At the HSE06-D3(BJ)//r2SCAN+rVV10 with a ωB97M-V cluster correction level, the reaction N-H* + SnCl4 → N-SnCl3* + HCl (first ligand exchange) on (0001) face of β-Si$_3$N$_4$ bearing 6.0 NH$_2$ and 6.0 NH per 100 Å² (1.50 nm² cell) (remark: not checked against measurements) shows a reaction energy from separated reactants to separated products of 0.03 eV, an energy of reaction with all products still adsorbed, relative to the isolated reactants of -0.03 eV and a desorption energy of the gas-phase product of 0.06 eV.
According to rev-vdW-DF2//r2SCAN+rVV10, the reaction O-H* + O-SiI3* → (O)2SiI2* + HI (later ligand exchange; following O-H* + SiI4 → O-SiI3* + HI; the grafted Si is bonded to one O of the surface) on amorphous SiO$_2$ with 4.1×10¹⁴ OH/cm² (1.45 nm² cell) (remark: r2SCAN+rVV10 missed its lab check on barriers; one patch of a glass that a learned potential made) has an activation barrier of 1.30 eV and a ΔE‡_rev (adsorbed products) of 1.22 eV.
According to ωB97M(2) with measured sublimation enthalpies and rev-vdW-DF2's formation energy of the solid, the reaction Ni(CH2CHCH2)2(g) + 3 [Al(CH3)2Cl]2(g) → NiAl(s) + 2 Al(CH2CHCH2)(CH3)2(g) + 3 Al(CH3)Cl2(g) + 5 CH3(g) (remark: the same calculation in ωB97M-V missed its lab check) has a reaction enthalpy ΔH at T = 298 K of 12.35 eV.
At the r2SCAN+rVV10 level, EtOH adsorbed on Pt(111), with a quarter layer of O in fcc hollows (2×2) (coverage 0.94 per nm², intact) shows a net atoms-in-molecules (Bader) charge on the adsorbate of 0.12 e and a Δφ upon adsorption of -0.87 eV.
According to DFT-r2SCAN, complex of one oxygen vacancy and 2 hydrogen atoms near the a-Al$_2$O$_3$/a-SiO$_2$ interface (1.7 Å into the amorphous SiO2 from interface 1) (remark: one site in one model; the passivant doesn't stay bonded at the defect; includes a wider rearrangement of the stack; an unsure charge correction; not checked against measurements) has an E$_b$ (positive = bound) vs. 2 isolated interstitial H atoms 4.3 Å into a-SiO$_2$, E$_F$ at the VBM of a-Al$_2$O$_3$ of -0.72 eV.
According to r2SCAN+rVV10, the reaction F* + H* → HF(g) (recombinative desorption) at two neighbouring top atoms (C-F and C-H) on otherwise H-covered diamond(111) (0.88 nm² cell) (remark: not checked against measurements; a structure isn't fully relaxed) has an energy of the separated products relative to the initial state of 3.50 eV.
At the PBEsol on r2SCAN+rVV10 geometries level, a free-standing (101)-oriented anatase TiO$_2$ film (I41/amd, 6 cation layers thick) (2×1 cell, bare, doped with 1 N for O and 1 F for O per 39 Å² cell, dopants in the outermost cation layer) (remark: the same calculation in r2SCAN+rVV10 missed its lab check) shows a segregation energy relative to dopants at the film center (negative when segregation is favored) of -0.376 eV per N.
At the DD-r2SCAN + one-dimensional multiphonon theory with HSE06 coupling level, Ca on Ga's site next to Mn on Ga's site in wurtzite GaN (P63mc) (net spin 2 μB at charge +1 and 3 μB at charge 0) (remark: such values missed their lab check badly, and real capture can be far faster) shows a hole capture cross-section σ$_p$ at 300 K via direct multiphonon emission, defect charge q = 0 before capture of 6e-15 cm².
At the r2SCAN+rVV10 level, a single Ru adatom at an A step (with a square microfacet), with Si in every third site of its edge, of Ru(0001) (remark: this method missed its lab check on metal adatoms; functionals disagree on its spin; the slab's magnetism may be an artefact; the added element's arrangement is assumed) shows a step-foot adsorption energy, E$_{ads}$ = E(slab+atom) − E(slab) − E(atom) of -6.272 eV.
According to DFT-HSE06, a defect pair of a Ga vacancy and In on the Ga site (V$_{Ga}$–In$_{Ga}$) in β-Ga$_2$O$_3$ (charge -2, spin 1/2, on the Ga site with 4 O at a mean 1.84 Å and the Ga site with 6 O at a mean 2.00 Å, about Cs symmetry, nucleus: Ga with 6 O at 1.93 to 2.06 Å, part of the defect, 3.59 Å from the atom with the most spin) has a ⁶⁹Ga nuclear quadrupole coupling eQV_zz/h of 10.0 MHz, an asymmetry parameter of the electric-field-gradient (EFG) tensor of 0.41 and a spin density integrated over the atom's Voronoi cell of 0.000 electrons.
At the r2SCAN with HSE06 band edges level, an interstitial Mg atom (Mg$_{i}$) in ordered In$_{0.5}$Al$_{0.5}$P (P-4m2) (remark: a lower state may be missing; the guest may have taken a host atom's site) shows a trap level E$_t$ − E$_v$ (2+/0) of 1.96 eV and a trap depth E$_c$ − E$_t$ (2+/0) of 0.31 eV.
At the RPBE//r2SCAN+rVV10 level, the etch step (*Ge)GeHF2 + HF(g) + H2O(g) → *GeH + GeHF3(g) + H2O(g) (HF breaking the last Ge-Ge back bond, with H2O as the proton's relay) on H/Ge(111) at a coverage of one H on every top-layer Ge atom (1.25 nm² cell) (remark: r2SCAN+rVV10 missed its lab check on barriers; a lower path may exist) shows an energy barrier from the adsorbed reactants to the transition state of 1.87 eV, an E(TS) − E(separated reactants) of 1.64 eV and a ΔE‡_rev (adsorbed products → TS) of 1.50 eV.
At the r2SCAN+rVV10//rev-vdW-DF2 level, the reaction Al(CH$_3$)$_2$Cl* → Al(CH$_3$)$_2$* + Cl* on Al-terminated RuAl(100) precovered with 5.6 Cl per nm² (1.07 nm² cell) (remark: the same calculation in rev-vdW-DF2 missed its lab check on clean surfaces' barriers; the search may have missed a lower arrangement of the layer; any barrier to entering the layer is left out; only an estimate, as no saddle converged) shows a transition-state energy relative to the gas-phase reactant of -0.82 eV.
At the rev-vdW-DF2 level, an ordered monolayer of the phosphonic acid C12H11O3P (R-PO(OH)2 → RPO3H* + H*, R = biphenyl-4-yl, H* on a surface anion) on clean AlN(10-10) surface (2.59 molecules per nm², 2 per cell) (remark: this kind of calculation missed its lab check; such tilts were far too large; protons moved, so the layer isn't quite the equation's product) shows a mean θ$_{tilt}$ (tail axis to surface normal) of 56 deg.
According to LAK on r2SCAN geometries, an O atom (bonded to 1 Ga and 2 Zn; 2.86 Å from the defect) at an O vacancy (charge +2; the missing O was bonded to 1 Ga and 3 Zn; nearest metals Zn at 2.1 Å, Zn at 2.3 Å, Zn at 2.5 Å, Ga at 3.1 Å and Zn at 3.3 Å) in amorphous Ga-Zn oxide (Ga:Zn = 1:2) (remark: such values missed their lab check; a learned potential made the glass; includes a lasting rearrangement of the glass) has a C_Q (e²qQ/h) of ¹⁷O of 5.47 MHz.
At the PBEsol ΔSCF on r2SCAN+rVV10 geometries level, a surface F atom (bonded to Hf, and to In of the adsorbate; 0.1 Å above the adsorbate-free surface's top heavy atom) beside intact adsorbed InMe3 on fluorinated (-111) face of monoclinic-phase HfO$_2$ carrying 18.3 fluorine atoms per square nanometer (coverage 0.76 per nm²) (remark: its lab check passed, but had no case like this; the surface is metastable, as it has a lower form; partly dissociated, with a bond stretched by over 18%; at best metastable, as a reacted form is lower; a bond of the surface opens) shows an E$_B$(F 1s) (adsorbate-free surface E$_{vac}$ = 0, calibrated to one experimental line) of 691.98 eV.